Calculated properties

Within RPBE, a sheet of WSSe (+3% uniaxial strain in its plane, at right angles to a shortest lattice vector, other dimensions held) is found to have an ionization energy of 5.27 eV.